## LaPtNiAl (R3m, #160)
r²SCAN+SOC results
average DOS within approximately ±0.4 eV of the Fermi level: 0.554 states/eV per atom

## La$_2$Rh$_4$AgSn$_3$ (C222, #21)
PBEsol results
average DOS within approximately ±0.4 eV of the Fermi level: 0.579 states/eV per atom

## ScHfSb (P4/nmm, #129)
r2SCAN results
average DOS within approximately ±0.4 eV of the Fermi level: 0.747 states/eV per atom

## Ca$_2$Rh$_6$B (Fm$\bar{3}$m, #225)
r2SCAN results
average DOS within approximately ±0.4 eV of the Fermi level: 0.739 states/eV per atom

## L21 MnCo$_2$Si, Sb substitutional on Si (Sb$_\text{Si}$), 1 out of 8
PBEsol results
average DOS within approximately ±0.4 eV of the Fermi level: 0.403 states/eV per atom
spin polarization near the Fermi level: 46.22 %
net spin magnetic moment per cell: 41 Bohr magnetons
max. atomic spin moment m$_s$: 3.025 Bohr magnetons

## Nb2MoVS8 (P-6m2), Br substituting for S (site 2 of 4), 1 in 24
rVV10 results
average DOS within approximately ±0.4 eV of the Fermi level: 0.579 states/eV per atom
spin polarization near the Fermi level: -7.00 %
net spin magnetic moment per cell: 3.23 Bohr magnetons
max. atomic spin moment m$_s$: 0.873 Bohr magnetons

## orthorhombic La$_2$CuO$_4$, P substitutional on O (P$_\text{O}$) (6-fold site), 1 out of 16
PBEsol results
average DOS within approximately ±0.4 eV of the Fermi level: 0.144 states/eV per atom

## BaRh$_2$Zn$_2$ (I4/mmm, #139), neutral vacant Ba site (Va$_\text{Ba}$), simulation box of 25 atoms
optPBE-vdW results
average DOS within approximately ±0.4 eV of the Fermi level: 0.622 states/eV per atom